La3Ni2Si2B12 (I4/mmm) | r2SCAN meta-GGA | formation energy from the elements: -0.6 eV per atom
KIr2Ge2 (#139) | r2SCAN meta-GGA | formation energy from the elements: -0.4 eV per atom
GeSi2O6 (#15) | r2SCAN meta-GGA | formation energy from the elements: -2.6 eV per atom
Gd2Al3Ge4 (Cmce) | r2SCAN meta-GGA | formation energy from the elements: -0.5 eV per atom
Nb2W7In (#123), non-spin-polarized | r2SCAN meta-GGA | formation energy from the elements: 0.0 eV per atom
Lu3GaGe (#26) | r2SCAN meta-GGA | formation energy from the elements: -0.7 eV per atom
MnMo2O7 (R-3m) | r2SCAN+U | formation energy from the elements: -2.0 eV per atom
MnCuZn (P-3m1) | r2SCAN meta-GGA | formation energy from the elements: -0.1 eV per atom
Tl2YMgOF5 (#107), non-spin-polarized | r2SCAN meta-GGA | formation energy from the elements: -3.1 eV per atom
PtO2 (#60) | r2SCAN+rVV10 | formation energy from the elements: -0.6 eV per atom [lab value: PtO2 (phase not stated): formation enthalpy = -134 kJ/mol (298 K)]
Zr2V3Ir (#194) | r2SCAN meta-GGA | formation energy from the elements: -0.4 eV per atom
PdBi (#194) | r2SCAN meta-GGA | formation energy from the elements: -0.3 eV per atom
KNa2N (#225) | r2SCAN meta-GGA | formation energy from the elements: 0.5 eV per atom
AgGaCl5 (#2) | r2SCAN+rVV10 | formation energy from the elements: -1.0 eV per atom
Hf3IrPt2Sn3 (#119) | DFT (PBE) | formation energy from the elements: -0.9 eV per atom
RbLu2F7 (#15) | r2SCAN meta-GGA | formation energy from the elements: -4.1 eV per atom
KSrHgSb (#216) | r2SCAN+rVV10 | formation energy from the elements: -0.8 eV per atom
NaLa2PS2 (#164) | r2SCAN meta-GGA | formation energy from the elements: -2.0 eV per atom
LaCuOS (#129) | DFT (PBE) | formation energy from the elements: -2.0 eV per atom
LuY2O3Cl3 (#59) | r2SCAN+D4 | formation energy from the elements: -3.4 eV per atom
Li2AlGe (#216) | r2SCAN meta-GGA | formation energy from the elements: -0.1 eV per atom
KBiFe2O5 (#123) | r2SCAN+rVV10 | formation energy from the elements: -1.7 eV per atom
Na3SmBr6 (R-3) | r2SCAN+rVV10 | formation energy from the elements: -1.9 eV per atom
monoclinic NaSbS2 (C2/c) | rev-vdW-DF2 | formation energy from the elements: -0.7 eV per atom
MnCo2Ni (#225) | r2SCAN meta-GGA | formation energy from the elements: 0.0 eV per atom
BaNi(CO3)2 (#167) | r2SCAN meta-GGA | formation energy from the elements: -1.9 eV per atom
VF4 (Fdd2) | r2SCAN+U+rVV10 | formation energy from the elements: -3.0 eV per atom [lab value: VF4 (hexagonal): formation enthalpy = -1403.3 kJ/mol (298 K)]
TmNiSi (Pnma) | DFT (PBE) | formation energy from the elements: -0.8 eV per atom
Be3Ti5Ta2N9 (#160) | DFT (PBE) | formation energy from the elements: -1.4 eV per atom
Ba5Nb4O15 (#164) | r2SCAN meta-GGA | formation energy from the elements: -3.2 eV per atom
LaIrSi2 (#63) | DFT (PBE) | formation energy from the elements: -0.9 eV per atom
Li5Sr8In3 (Pm-3m) | r2SCAN meta-GGA | formation energy from the elements: -0.2 eV per atom